{"compound": "zinc-blende silicon carbide", "system": "complex of a B atom occupying a C lattice site and a P atom occupying a Si lattice site, 3C polytype, charge +1, spin 1/2, about Cs symmetry, nucleus: Si with 3 C at 1.89 Å and 1 B at 1.95 Å, 1.95 Å from the atom with the most spin", "method": "PBEsol on HSE06 geometries", "remark": "probably depends on the cell's size", "local spin population from Voronoi analysis [electrons]": 0.004}
{"compound": "monoclinic hafnia", "system": "complex of a N atom occupying an O lattice site and a Nb atom occupying a Hf lattice site, charge -1, spin 1/2, on the O site with 4 Hf at a mean 2.20 Å, about C1 symmetry, nucleus: Nb with 6 O at 2.05 to 2.26 Å and 1 N at 2.12 Å, part of the defect and with the most spin", "method": "r2SCAN on HSE06 geometries", "local spin population from Voronoi analysis [electrons]": 0.728}